Calculated properties

The band of the antisymmetric C-H stretch of CH3 bonded to N (the 3rd highest in wavenumber of 3 such; 4 modes per cell) at the reacting site after the step N-H* + HfCp(NMe2)3 → N-Hf(C5H5)(NMe2)2* + HNMe2 on β-Si3N4(0001) with 6.0 NH2 and 6.0 NH per nm² (1.5 nm² cell) was studied in r²SCAN+rVV10 (remark: not checked against measurements; the product may have lower forms), where its out-of-plane IR intensity per cell equals 29 km/mol.